## La2O3 [P-3m1], A-type structure, in shear on (11-20) along [0001], other stresses relaxed
PBEsol results
remark: the indices depend on the axes' setting, which may be turned 180° about c from the usual one
shear force per unit deformed area at 38.5% shear strain: 5.67 GPa

## Ge [Fd-3m], under a constant hydrostatic pressure of 4 GPa, in shear on (111) along [11-2], other stresses relaxed, stress and strain counted from the hydrostatic state
r2SCAN results
shear force per unit deformed area at 21% shear strain: 5.88 GPa
shear force per unit deformed area at 24.5% shear strain: 6.01 GPa
shear force per unit deformed area at 28% shear strain: 5.92 GPa
shear force per unit deformed area at 31.5% shear strain: 5.89 GPa
shear force per unit deformed area at 35% shear strain: 5.71 GPa

## AlAs [F-43m], in shear on (111) along [1-10], other stresses relaxed
RPBE results
shear force per unit deformed area at 21% shear strain: 5.52 GPa
shear force per unit deformed area at 24.5% shear strain: 6.02 GPa
shear force per unit deformed area at 28% shear strain: 6.34 GPa
shear force per unit deformed area at 31.5% shear strain: 6.41 GPa
shear force per unit deformed area at 35% shear strain: 6.26 GPa

## TiN [Fm-3m], under a constant hydrostatic tension of 2 GPa, in shear on (110) along [1-10], other stresses relaxed, stress and strain counted from the hydrostatic state
PBEsol results
remark: past the first instability in r2SCAN
shear force per unit deformed area at 14% shear strain: 28.2 GPa
shear force per unit deformed area at 17.5% shear strain: 30.4 GPa
shear force per unit deformed area at 21% shear strain: 30.6 GPa
shear force per unit deformed area at 24.5% shear strain: 29.8 GPa

## C [Fd-3m], in shear on (110) along [1-10], other stresses relaxed
PBEsol results
shear force per unit deformed area at 42% shear strain: 131.3 GPa
shear force per unit deformed area at 45.5% shear strain: 130.5 GPa
shear force per unit deformed area at 49% shear strain: 122.7 GPa

## Au [Fm-3m], in shear on (110) along [001], other stresses relaxed
PBEsol results
shear force per unit deformed area at 1.4% shear strain: 0.46 GPa
shear force per unit deformed area at 3.5% shear strain: 1.17 GPa
shear force per unit deformed area at 7% shear strain: 2.18 GPa

## W [Im-3m], in shear on (112) along [-1-11], other stresses relaxed
RPBE results
shear force per unit deformed area at 1.4% shear strain: 2.12 GPa
shear force per unit deformed area at 3.5% shear strain: 5.17 GPa
shear force per unit deformed area at 7% shear strain: 9.74 GPa
shear force per unit deformed area at 10.5% shear strain: 13.4 GPa
shear force per unit deformed area at 14% shear strain: 15.9 GPa
shear force per unit deformed area at 17.5% shear strain: 16.7 GPa

## ZrO2 [P42/nmc], tetragonal structure, in shear on (011) along [100], other stresses relaxed
r2SCAN results
shear force per unit deformed area at 5.2% shear strain: -0.53 GPa
shear force per unit deformed area at 7% shear strain: -2.67 GPa

## GaAs [F-43m], ordered alloy with phosphorus at a site fraction x = 1/4 on the arsenic sublattice, neutral Ga4As3P cell of symmetry P-43m, in shear on (111) along [11-2], other stresses relaxed
PBEsol results
shear force per unit deformed area at 1.4% shear strain: 0.51 GPa
shear force per unit deformed area at 3.5% shear strain: 1.23 GPa
shear force per unit deformed area at 7% shear strain: 2.32 GPa
shear force per unit deformed area at 10.5% shear strain: 3.25 GPa
shear force per unit deformed area at 14% shear strain: 4.02 GPa
shear force per unit deformed area at 17.5% shear strain: 4.62 GPa

## LiTaO3 [R3c], LiNbO3-type structure, in shear on (01-12) along [01-1-1], other stresses relaxed
RPBE results
shear force per unit deformed area at 9.6% shear strain: 6.49 GPa

## TaN [Fm-3m], in shear on (110) along [1-10], other stresses relaxed
RPBE results
remark: in r2SCAN the structure is unstable, or nearly so, even before it's strained
shear force per unit deformed area at 17.5% shear strain: 18.7 GPa
shear force per unit deformed area at 21% shear strain: 17.1 GPa

## Si [Fd-3m], under a constant hydrostatic pressure of 8 GPa, in shear on (111) along [11-2], other stresses relaxed, stress and strain counted from the hydrostatic state
RPBE results
shear force per unit deformed area at 1.4% shear strain: 0.76 GPa
shear force per unit deformed area at 3.5% shear strain: 1.84 GPa
shear force per unit deformed area at 7% shear strain: 3.44 GPa
shear force per unit deformed area at 10.5% shear strain: 4.65 GPa
shear force per unit deformed area at 14% shear strain: 5.45 GPa
shear force per unit deformed area at 17.5% shear strain: 6.04 GPa

## AlN [P63mc], wurtzite structure, in shear on (0001) along [1-100], other stresses relaxed
RPBE results
shear force per unit deformed area at 1.4% shear strain: 1.54 GPa
shear force per unit deformed area at 3.5% shear strain: 3.83 GPa
shear force per unit deformed area at 7% shear strain: 7.48 GPa
shear force per unit deformed area at 10.5% shear strain: 10.8 GPa
shear force per unit deformed area at 14% shear strain: 13.6 GPa
shear force per unit deformed area at 17.5% shear strain: 15.9 GPa

## Nb [Im-3m], in shear on (110) along [1-11], other stresses relaxed
RPBE results
shear force per unit deformed area at 21% shear strain: 6.64 GPa
shear force per unit deformed area at 22.8% shear strain: 6.57 GPa
shear force per unit deformed area at 24.5% shear strain: 6.15 GPa

## CoSi2 [Fm-3m], fluorite-type structure, in shear on (001) along [110], other stresses relaxed
r2SCAN results
remark: the structure may change to another form before the highest stress; past the first instability in r2SCAN
shear force per unit deformed area at 14.9% shear strain: 10.8 GPa
shear force per unit deformed area at 15.8% shear strain: 10.8 GPa
shear force per unit deformed area at 17.5% shear strain: 12.5 GPa
shear force per unit deformed area at 21% shear strain: 16.5 GPa
shear force per unit deformed area at 24.5% shear strain: 20.5 GPa
shear force per unit deformed area at 28% shear strain: 23.9 GPa

## GaN [P63mc], ordered alloy with aluminum at a site fraction x = 1/2 on the gallium sublattice, wurtzite structure, neutral GaAlN2 cell of symmetry P3m1, Al fills whole (0001) planes, in shear on (10-10) along [-12-10], other stresses relaxed
RPBE results
shear force per unit deformed area at 1.4% shear strain: 1.57 GPa
shear force per unit deformed area at 3.5% shear strain: 3.88 GPa
shear force per unit deformed area at 7% shear strain: 7.57 GPa
shear force per unit deformed area at 10.5% shear strain: 10.9 GPa
shear force per unit deformed area at 14% shear strain: 13.8 GPa
shear force per unit deformed area at 17.5% shear strain: 16.1 GPa